Relaxed structures from a DFT study of these cases:
- a Si dangling bond (backed by two C and one N) with B in place of the Si near the interface of nitrided SiO2 on 4H-SiC(11-20)
- a Si dangling bond (backed by two C and one N) near the interface of nitrided SiO2 on 4H-SiC(11-20)

They can include metastable forms and reference structures, such as a clean host or a free molecule. Learned potentials proposed many of the starting structures, and made any amorphous part.

A periodic cell (BC68H3N12O60Si106, charge +1, net moment 1 μB), relaxed in HSE06:
250
Lattice="10.6618 0 0 0 10.0772 0 0.2082 1.0451 27.3764" pbc="T T T"
C 2.991 1.98 0.544
Si 2.68 0.097 0.584
Si 8.016 0.415 0.724
Si 9.843 5.419 0.689
Si 6.2 7.822 0.719
C 6.307 9.698 0.708
Si 6.277 2.871 0.783
Si 4.589 5.283 0.783
Si 0.935 7.83 0.765
N 1.024 9.593 0.841
N 7.856 2.167 0.93
N 0.767 4.544 0.946
N 6.209 4.617 0.921
N 4.632 7.029 0.924
N 10.002 7.138 0.916
B 0.571 3.247 1.267
Si 0.1 0.237 2.14
C 0.039 2.171 2.111
C 3.63 9.636 2.144
Si 5.382 0.261 2.207
C 5.357 2.149 2.245
Si 3.588 2.737 2.207
Si 8.844 2.809 2.208
C 3.574 4.635 2.222
C 8.901 4.688 2.151
Si 7.134 5.307 2.228
C 1.87 7.147 2.218
C 7.204 7.19 2.168
Si 3.658 7.74 2.222
Si 8.977 7.819 2.201
C 8.978 9.73 2.155
Si 1.839 5.284 2.265
Si 2.728 0.216 3.715
Si 8.073 0.255 3.743
C 2.694 2.12 3.728
Si 6.297 7.809 3.747
C 0.938 9.712 3.725
C 6.291 9.701 3.733
C 8.061 2.159 3.769
Si 0.945 2.778 3.789
Si 6.262 2.776 3.776
C 0.929 4.658 3.77
C 6.274 4.668 3.775
Si 4.489 5.277 3.78
Si 9.809 5.305 3.751
C 4.518 7.173 3.777
C 9.83 7.2 3.757
Si 0.954 7.808 3.759
Si 0.059 0.245 5.287
Si 5.396 0.246 5.28
C 0.043 2.141 5.28
C 5.379 2.141 5.291
Si 3.601 2.757 5.289
Si 8.932 2.776 5.309
C 3.597 4.647 5.296
C 8.934 4.663 5.281
Si 1.828 5.292 5.312
Si 7.158 5.295 5.307
C 1.84 7.187 5.286
C 7.175 7.187 5.28
Si 3.622 7.805 5.301
Si 8.947 7.812 5.3
C 3.616 9.693 5.264
C 8.947 9.7 5.278
C 2.714 2.14 6.82
C 8.045 2.146 6.83
Si 0.942 2.767 6.833
Si 6.268 2.77 6.833
C 0.938 4.655 6.828
C 6.271 4.658 6.83
Si 4.496 5.285 6.837
Si 9.828 5.292 6.83
C 4.504 7.181 6.829
C 9.837 7.184 6.821
Si 0.949 7.808 6.828
Si 6.279 7.808 6.822
C 0.947 9.696 6.82
C 6.278 9.696 6.812
Si 2.723 10.323 6.819
Si 8.053 10.329 6.826
C 1.841 7.181 8.348
C 7.172 7.182 8.343
C 5.378 2.144 8.351
C 10.711 2.14 8.354
Si 3.604 2.766 8.37
Si 8.935 2.766 8.374
C 3.604 4.655 8.36
C 8.937 4.655 8.357
Si 1.83 5.287 8.368
Si 7.164 5.29 8.367
Si 3.616 7.806 8.369
Si 8.947 7.806 8.36
C 3.61 9.696 8.354
C 8.945 9.695 8.354
Si 5.387 10.328 8.353
Si 10.72 10.324 8.373
C 2.71 2.141 9.906
C 8.041 2.142 9.903
Si 0.933 2.76 9.903
Si 6.266 2.77 9.89
C 0.938 4.649 9.891
C 6.273 4.658 9.892
Si 4.5 5.288 9.897
Si 9.824 5.282 9.901
C 4.513 7.184 9.897
C 9.842 7.177 9.881
Si 0.957 7.802 9.888
Si 6.288 7.808 9.883
C 0.948 9.691 9.913
C 6.28 9.695 9.873
Si 2.724 10.323 9.907
Si 8.056 10.325 9.898
C 10.703 2.133 11.429
C 5.381 2.153 11.411
C 8.924 4.646 11.436
C 3.619 4.662 11.424
Si 1.835 5.273 11.424
Si 7.152 5.292 11.434
C 1.854 7.18 11.4
C 7.182 7.188 11.403
Si 3.634 7.804 11.444
Si 8.967 7.805 11.419
C 3.614 9.701 11.444
C 8.943 9.697 11.43
Si 5.4 10.329 11.409
Si 3.592 2.77 11.453
Si 8.92 2.751 11.458
Si 10.719 10.314 11.471
Si 9.846 5.289 12.948
C 9.894 7.175 12.939
C 6.298 9.697 12.94
C 2.666 2.149 13.025
C 8.019 2.131 13.027
Si 0.89 2.724 12.999
Si 6.251 2.775 12.969
C 0.931 4.628 12.96
C 6.267 4.666 13.003
Si 4.482 5.295 12.987
C 4.558 7.177 13.001
Si 1 7.794 12.957
Si 6.324 7.802 12.963
Si 2.708 10.343 12.993
Si 8.074 10.304 13.001
C 0.953 9.682 13.062
N 5.221 2.145 14.234
N 2.02 7.109 14.212
N 10.573 2.006 14.302
N 3.49 4.629 14.291
N 7.331 7.141 14.25
N 9.015 9.581 14.329
Si 1.884 5.377 14.391
Si 8.941 7.82 14.417
Si 5.348 10.462 14.359
Si 8.995 2.771 14.522
Si 3.644 2.879 14.457
C 9.002 4.674 14.53
Si 7.246 5.386 14.452
Si 3.59 7.827 14.465
C 3.651 9.692 14.464
Si 10.601 10.333 14.552
H 3.143 10.048 15.369
O 6.342 10.122 15.572
O 0.921 5.165 15.704
O 9.647 7.115 15.722
H 8.417 2.276 15.788
O 6.465 4.94 15.791
Si 9.985 5.51 15.9
O 4.171 7.326 15.892
O 3.151 2.529 15.982
O 0.447 9.904 16.065
O 4.16 4.679 17.107
Si 5.739 5.051 17.212
Si 6.382 10.013 17.155
Si 3.342 3.321 17.402
O 9.556 5.074 17.395
Si 4.63 7.593 17.416
O 5.121 9.119 17.605
O 7.751 9.321 17.588
O 5.833 6.566 17.746
Si 0.534 9.966 17.701
O 6.412 1.408 17.764
O 0.414 1.436 18.112
O 1.911 3.569 18.078
O 6.411 3.999 18.227
O 1.943 9.408 18.263
O 4.229 2.505 18.492
O 3.424 7.324 18.452
O 10.068 9.153 18.542
Si 5.835 2.568 18.697
Si 0.948 2.655 19.001
Si 9.881 5.015 18.974
Si 8.521 9.28 18.997
O 0.448 6.015 19.33
Si 2.74 8.488 19.334
O 10.315 3.524 19.413
O 7.91 8.019 19.795
O 8.625 5.485 19.89
O 8.258 10.582 19.933
O 3.936 9.295 20.057
O 6.311 2.333 20.206
O 1.792 2.157 20.283
O 1.794 7.883 20.502
Si 0.673 6.761 20.749
Si 8.448 6.853 20.755
Si 7.202 1.204 20.944
O 9.912 7.37 21.24
O 6.136 10.154 21.443
Si 4.557 9.775 21.46
Si 2.345 1.825 21.743
O 3.733 1.027 21.829
O 1.052 5.696 21.919
O 7.476 6.617 22.018
O 8.054 1.954 22.105
O 1.181 0.969 22.49
O 4.309 8.589 22.533
O 2.654 3.153 22.625
O 9.686 4.107 22.654
O 7.007 4.209 22.923
Si 8.326 3.266 23.018
Si 0.193 5.132 23.17
Si 6.846 5.785 23.262
O 5.314 6.296 23.528
Si 4.932 7.862 23.822
O 10.204 6.34 24.003
O 6.367 8.529 24.092
Si 1.036 10.836 24.08
Si 2.332 3.372 24.188
O 1.2 4.502 24.261
O 1.883 9.555 24.541
O 10.151 10.73 24.467
O 8.57 2.776 24.552
O 7.69 5.974 24.648
O 1.698 2.033 24.837
O 8.88 8.244 25.049
O 7.571 10.51 25.043
O 3.628 3.749 25.067
Si 9.089 6.648 25.095
O 3.972 8.146 25.112
Si 8.895 1.338 25.189
Si 7.428 8.924 25.206
Si 2.832 9.099 25.754
Si 4.122 3.983 26.572
O 9.513 6.123 26.585
O 6.926 8.397 26.647
O 3.408 10.383 26.625
O 9.167 1.364 26.782
O 5.685 3.512 26.785
O 1.863 8.309 26.799
O 4.117 5.598 26.864
H 5.98 11.089 27.191

A periodic cell (BC68H3N12O60Si106), relaxed in HSE06:
250
Lattice="10.6618 0 0 0 10.0772 0 0.2082 1.0451 27.3764" pbc="T T T"
Si 2.581 0.207 0.627
Si 8.008 0.406 0.729
C 2.554 2.208 0.652
Si 9.997 5.29 0.703
Si 6.198 7.816 0.727
C 6.298 9.689 0.712
Si 6.224 2.848 0.802
Si 4.586 5.295 0.806
Si 0.952 7.817 0.778
N 7.822 2.151 0.916
N 0.902 4.451 0.917
N 6.202 4.6 0.909
N 4.631 7.042 0.933
N 10.053 7.059 0.915
N 0.99 9.575 0.859
B 1.11 2.955 1.064
C 0.093 2.161 2.05
C 8.936 4.651 2.13
C 3.605 9.666 2.134
C 8.973 9.696 2.147
Si 0.086 0.25 2.154
Si 5.367 0.259 2.208
Si 3.566 2.752 2.243
Si 8.925 2.773 2.155
Si 1.837 5.242 2.216
Si 7.168 5.276 2.199
C 1.885 7.128 2.222
C 7.22 7.165 2.153
Si 3.648 7.754 2.22
Si 9.004 7.773 2.17
C 5.327 2.138 2.268
C 3.6 4.642 2.254
Si 2.72 0.218 3.72
Si 8.076 0.238 3.726
C 8.078 2.141 3.736
Si 0.923 2.754 3.732
Si 9.828 5.275 3.728
C 9.838 7.175 3.75
Si 6.31 7.795 3.733
C 0.94 9.686 3.734
C 6.29 9.686 3.728
C 2.691 2.117 3.758
Si 6.278 2.761 3.765
C 0.941 4.642 3.761
C 6.295 4.656 3.764
Si 4.508 5.277 3.778
C 4.528 7.178 3.775
Si 0.963 7.786 3.75
Si 0.063 0.232 5.277
Si 5.4 0.236 5.272
C 0.048 2.126 5.269
C 5.389 2.131 5.292
Si 3.607 2.75 5.288
Si 8.939 2.755 5.282
C 3.612 4.64 5.299
C 8.945 4.645 5.273
Si 1.835 5.273 5.29
Si 7.173 5.279 5.291
C 1.85 7.17 5.286
C 7.183 7.173 5.275
Si 3.628 7.796 5.294
Si 8.956 7.795 5.282
C 3.619 9.685 5.268
C 8.949 9.683 5.272
C 2.72 2.131 6.825
C 8.052 2.133 6.822
Si 0.945 2.754 6.812
Si 6.276 2.758 6.822
C 0.948 4.643 6.822
C 6.281 4.647 6.825
Si 4.504 5.276 6.829
Si 9.837 5.277 6.813
C 4.512 7.171 6.829
C 9.844 7.17 6.815
Si 0.957 7.795 6.816
Si 6.287 7.796 6.81
C 0.952 9.684 6.821
C 6.283 9.684 6.809
Si 2.727 10.315 6.813
Si 8.059 10.316 6.811
C 10.717 2.13 8.349
C 1.847 7.17 8.346
C 7.179 7.172 8.34
Si 8.954 7.795 8.347
C 8.95 9.684 8.35
Si 5.393 10.318 8.343
C 5.384 2.135 8.35
Si 3.609 2.757 8.364
Si 8.942 2.755 8.358
C 3.612 4.646 8.359
C 8.945 4.644 8.35
Si 1.837 5.275 8.354
Si 7.171 5.28 8.354
Si 3.622 7.797 8.36
C 3.616 9.686 8.354
Si 0.063 10.314 8.363
C 2.716 2.133 9.906
C 8.047 2.133 9.898
Si 0.937 2.751 9.892
Si 6.271 2.761 9.881
C 0.944 4.64 9.887
C 6.279 4.65 9.888
Si 4.505 5.28 9.889
Si 9.83 5.272 9.889
C 4.519 7.176 9.896
C 9.848 7.168 9.876
Si 0.963 7.792 9.879
Si 6.294 7.799 9.873
C 0.953 9.682 9.913
C 6.285 9.687 9.87
Si 2.729 10.314 9.9
Si 8.062 10.316 9.887
C 5.386 2.146 11.409
C 10.707 2.126 11.425
Si 8.924 2.744 11.448
Si 3.597 2.763 11.446
C 8.929 4.638 11.431
C 3.624 4.655 11.422
Si 1.839 5.266 11.415
Si 7.157 5.284 11.424
C 1.859 7.173 11.398
C 7.186 7.18 11.399
Si 3.639 7.797 11.437
Si 8.973 7.797 11.408
C 3.618 9.694 11.443
C 8.947 9.689 11.427
Si 5.405 10.322 11.401
Si 10.724 10.306 11.464
Si 9.85 5.283 12.939
C 9.899 7.169 12.934
C 6.302 9.691 12.938
C 2.669 2.143 13.024
C 8.023 2.125 13.022
Si 0.894 2.718 12.991
Si 6.254 2.769 12.962
C 0.934 4.622 12.957
C 6.271 4.66 12.999
Si 4.486 5.288 12.98
C 4.563 7.171 13.001
Si 1.004 7.788 12.951
Si 6.328 7.796 12.955
Si 2.712 10.336 12.988
Si 8.079 10.297 12.993
C 0.957 9.677 13.065
N 5.225 2.14 14.235
N 2.023 7.104 14.211
N 7.336 7.137 14.247
N 10.577 2.003 14.3
N 3.494 4.625 14.289
N 9.019 9.577 14.327
Si 1.886 5.371 14.385
Si 7.249 5.383 14.443
Si 8.945 7.816 14.408
Si 5.353 10.456 14.354
Si 8.998 2.767 14.513
Si 3.646 2.875 14.45
C 9.004 4.67 14.526
Si 3.593 7.822 14.46
C 3.656 9.687 14.461
Si 10.603 10.332 14.552
H 3.147 10.043 15.366
O 6.342 10.117 15.574
O 0.922 5.161 15.701
O 9.651 7.114 15.717
H 8.422 2.273 15.782
O 6.463 4.948 15.785
Si 9.986 5.507 15.893
O 4.164 7.33 15.897
O 3.15 2.531 15.98
O 0.435 9.922 16.079
O 4.155 4.687 17.103
Si 5.734 5.059 17.203
Si 6.378 10.018 17.156
Si 3.336 3.328 17.396
O 9.55 5.078 17.389
Si 4.624 7.6 17.418
O 5.115 9.126 17.608
O 7.744 9.331 17.603
O 5.829 6.572 17.744
Si 0.527 9.979 17.715
O 6.404 1.416 17.759
O 0.421 1.445 18.146
O 1.908 3.579 18.076
O 6.406 4.006 18.217
O 1.935 9.41 18.267
O 4.223 2.514 18.487
O 3.425 7.335 18.463
O 10.057 9.169 18.556
Si 5.829 2.577 18.69
Si 0.95 2.679 19.02
Si 9.87 5.035 18.97
Si 8.51 9.294 19.015
O 0.434 6.042 19.315
Si 2.736 8.499 19.343
O 10.312 3.548 19.414
O 7.889 8.038 19.815
O 8.614 5.508 19.884
O 8.251 10.603 19.942
O 3.925 9.312 20.068
O 6.304 2.353 20.199
O 1.797 2.216 20.312
O 1.787 7.892 20.506
Si 0.657 6.776 20.743
Si 8.43 6.866 20.77
Si 7.191 1.229 20.95
O 9.9 7.394 21.229
O 6.125 10.18 21.439
Si 4.547 9.798 21.471
O 3.725 1.054 21.83
Si 2.338 1.858 21.776
O 1.022 5.699 21.901
O 7.47 6.614 22.034
O 8.03 1.989 22.11
O 1.169 0.986 22.491
O 4.321 8.613 22.544
O 2.645 3.164 22.684
O 9.648 4.137 22.652
Si 8.301 3.289 23.042
O 6.981 4.233 22.97
Si 10.816 5.168 23.164
Si 6.843 5.815 23.311
O 5.311 6.338 23.574
Si 4.959 7.919 23.849
O 10.172 6.394 23.966
O 6.429 8.532 24.055
Si 0.999 10.851 24.084
Si 2.266 3.401 24.239
O 1.15 4.546 24.259
O 10.11 10.704 24.434
O 1.903 9.614 24.547
O 8.568 2.777 24.56
O 7.706 5.995 24.682
O 1.578 2.076 24.85
O 7.556 10.514 25.048
Si 9.118 6.652 25.143
O 4.038 8.302 25.139
O 8.899 8.251 25.124
Si 8.884 1.332 25.197
O 3.515 3.77 25.168
Si 7.44 8.925 25.223
Si 2.861 9.221 25.785
O 9.605 6.072 26.579
O 6.881 8.395 26.634
O 3.366 10.553 26.633
Si 3.922 4.043 26.703
O 9.166 1.346 26.781
O 1.928 8.375 26.804
O 5.469 3.481 26.906
O 4.067 5.668 26.885
H 5.962 11.074 27.199

A periodic cell (BC68H3N12O60Si106, charge -1, net moment 1 μB), relaxed in HSE06:
250
Lattice="10.6618 0 0 0 10.0772 0 0.2082 1.0451 27.3764" pbc="T T T"
Si 2.582 0.218 0.625
C 2.583 2.182 0.642
Si 7.999 0.409 0.745
Si 9.997 5.303 0.7
Si 6.187 7.817 0.736
C 6.291 9.689 0.722
Si 6.215 2.842 0.817
Si 4.578 5.287 0.816
Si 0.943 7.82 0.796
N 7.814 2.15 0.921
N 0.88 4.51 0.901
N 6.197 4.598 0.913
N 4.623 7.041 0.931
N 10.035 7.078 0.913
N 0.988 9.582 0.864
B 1.169 2.996 1.176
C 0.07 2.155 2.082
C 8.93 4.652 2.132
C 3.602 9.66 2.137
Si 0.079 0.263 2.159
Si 5.356 0.269 2.216
Si 3.51 2.757 2.229
Si 8.933 2.766 2.158
Si 1.817 5.206 2.212
Si 7.165 5.27 2.201
C 1.879 7.124 2.231
C 7.211 7.162 2.158
Si 3.636 7.751 2.222
Si 8.995 7.775 2.174
C 8.966 9.693 2.155
C 5.313 2.144 2.281
C 3.597 4.648 2.258
Si 2.716 0.215 3.721
Si 8.071 0.24 3.728
C 8.073 2.14 3.744
Si 0.932 2.761 3.681
Si 9.827 5.271 3.726
Si 0.961 7.783 3.748
Si 6.302 7.793 3.734
C 0.935 9.68 3.74
C 6.286 9.684 3.735
C 2.693 2.099 3.772
Si 6.272 2.757 3.764
C 0.93 4.646 3.777
C 6.291 4.654 3.771
Si 4.502 5.271 3.773
C 4.524 7.173 3.779
C 9.832 7.174 3.752
Si 0.063 0.241 5.274
Si 5.395 0.233 5.271
C 0.056 2.129 5.275
C 5.386 2.127 5.3
Si 3.601 2.741 5.281
Si 8.95 2.751 5.277
C 3.608 4.635 5.303
C 8.941 4.642 5.277
Si 1.828 5.267 5.286
Si 7.171 5.274 5.289
C 1.848 7.166 5.292
C 7.181 7.17 5.28
Si 3.624 7.79 5.294
Si 8.954 7.794 5.279
C 3.617 9.674 5.275
C 8.948 9.681 5.277
C 2.719 2.127 6.831
C 8.052 2.131 6.826
Si 0.942 2.749 6.804
Si 6.276 2.755 6.819
C 0.946 4.639 6.83
C 6.279 4.644 6.83
Si 4.502 5.27 6.824
Si 9.837 5.272 6.807
C 4.511 7.165 6.835
C 9.842 7.168 6.819
Si 0.956 7.792 6.813
Si 6.285 7.793 6.807
C 0.95 9.68 6.826
C 6.282 9.681 6.814
Si 2.724 10.312 6.809
Si 8.059 10.315 6.808
C 7.178 7.169 8.344
Si 8.953 7.792 8.343
Si 5.391 10.315 8.34
C 5.383 2.132 8.355
C 10.717 2.128 8.357
Si 3.606 2.753 8.359
Si 8.942 2.752 8.355
C 3.611 4.642 8.364
C 8.944 4.641 8.354
Si 1.835 5.271 8.351
Si 7.17 5.276 8.351
C 1.846 7.167 8.351
Si 3.62 7.793 8.357
C 3.614 9.683 8.358
C 8.949 9.681 8.354
Si 10.724 10.313 8.359
C 2.714 2.13 9.911
C 8.046 2.131 9.902
Si 0.935 2.748 9.889
Si 6.27 2.758 9.879
C 0.943 4.638 9.892
C 6.278 4.647 9.892
Si 4.504 5.276 9.885
Si 9.829 5.269 9.885
C 4.517 7.173 9.9
C 9.846 7.165 9.88
Si 0.962 7.79 9.877
Si 6.293 7.796 9.87
C 0.952 9.68 9.917
C 6.284 9.684 9.874
Si 2.727 10.311 9.897
Si 8.06 10.314 9.884
C 5.384 2.143 11.413
C 10.706 2.124 11.43
Si 8.923 2.741 11.445
Si 3.595 2.76 11.443
C 8.927 4.636 11.434
C 3.623 4.653 11.425
Si 1.838 5.263 11.413
Si 7.156 5.282 11.421
C 1.857 7.171 11.402
C 7.185 7.178 11.402
Si 3.637 7.795 11.435
Si 8.971 7.795 11.406
C 3.617 9.692 11.446
C 8.946 9.687 11.429
Si 5.403 10.32 11.398
Si 10.722 10.304 11.461
Si 9.848 5.28 12.937
C 9.898 7.167 12.937
C 6.301 9.69 12.94
C 2.667 2.141 13.027
C 8.021 2.123 13.026
Si 0.891 2.716 12.99
Si 6.252 2.766 12.961
C 0.933 4.62 12.96
C 6.269 4.657 13.002
Si 4.484 5.286 12.978
C 4.562 7.168 13.005
Si 1.003 7.786 12.95
Si 6.327 7.794 12.953
Si 2.71 10.334 12.985
Si 8.078 10.295 12.991
C 0.955 9.674 13.068
N 5.223 2.139 14.239
N 2.02 7.102 14.215
N 10.575 2.002 14.305
N 3.492 4.623 14.292
N 7.334 7.136 14.25
N 9.016 9.575 14.33
Si 3.643 2.873 14.448
Si 1.884 5.369 14.384
Si 7.247 5.381 14.441
Si 8.944 7.814 14.406
Si 5.349 10.454 14.35
Si 8.996 2.765 14.512
C 9.002 4.668 14.528
Si 3.591 7.82 14.459
C 3.653 9.685 14.462
Si 10.6 10.33 14.55
H 3.145 10.042 15.366
O 6.335 10.114 15.576
O 0.921 5.161 15.704
O 9.648 7.113 15.72
H 8.422 2.275 15.784
O 6.462 4.95 15.789
Si 9.985 5.506 15.89
O 4.16 7.331 15.902
O 3.147 2.531 15.981
O 0.431 9.923 16.083
O 4.15 4.688 17.106
Si 5.73 5.06 17.203
Si 6.373 10.019 17.156
Si 3.331 3.329 17.395
O 9.55 5.08 17.39
Si 4.619 7.601 17.421
O 5.114 9.125 17.615
O 7.742 9.336 17.603
O 5.822 6.572 17.75
Si 0.522 9.981 17.716
O 6.397 1.417 17.759
O 1.905 3.58 18.08
O 0.421 1.446 18.151
O 6.4 4.006 18.219
O 1.929 9.408 18.269
O 4.217 2.515 18.487
O 3.42 7.336 18.468
O 10.051 9.175 18.56
Si 5.822 2.578 18.692
Si 0.948 2.68 19.028
Si 9.868 5.038 18.971
Si 8.504 9.297 19.017
O 0.432 6.043 19.32
Si 2.73 8.5 19.349
O 10.307 3.549 19.413
O 7.881 8.037 19.808
O 8.61 5.512 19.88
O 8.242 10.604 19.945
O 3.916 9.317 20.07
O 6.297 2.353 20.199
O 1.791 2.221 20.32
O 1.78 7.892 20.509
Si 0.648 6.777 20.751
Si 8.421 6.868 20.769
Si 7.183 1.23 20.957
O 9.89 7.402 21.223
O 6.115 10.18 21.438
Si 4.535 9.801 21.478
O 3.72 1.062 21.827
Si 2.33 1.865 21.79
O 1.007 5.702 21.907
O 7.454 6.617 22.024
O 8.022 1.992 22.11
O 1.164 0.987 22.496
O 4.304 8.613 22.541
O 2.64 3.172 22.69
O 9.642 4.134 22.652
Si 8.292 3.293 23.049
O 6.972 4.237 22.954
Si 10.805 5.166 23.178
Si 6.826 5.817 23.306
O 5.293 6.339 23.552
Si 4.934 7.915 23.855
O 10.15 6.391 23.967
O 6.399 8.536 24.06
Si 0.992 10.855 24.095
Si 2.271 3.408 24.255
O 1.147 4.549 24.261
O 10.098 10.724 24.429
O 1.887 9.611 24.549
O 8.551 2.784 24.564
O 7.685 5.999 24.671
O 1.58 2.078 24.85
O 7.542 10.522 25.023
Si 9.095 6.661 25.147
O 4.003 8.28 25.131
O 8.875 8.26 25.09
Si 8.869 1.337 25.206
O 3.528 3.778 25.163
Si 7.42 8.936 25.223
Si 2.84 9.211 25.798
O 9.557 6.095 26.582
O 6.877 8.409 26.635
O 3.362 10.534 26.63
Si 3.926 4.02 26.719
O 9.145 1.334 26.783
O 1.899 8.373 26.807
O 5.485 3.474 26.9
O 4.072 5.652 26.889
H 5.954 11.079 27.211
